orthorhombic Sc4N2Te3 (space group Pnma) by GW (G₀W₀@PBE) => computed bandgap energy 2.05 eV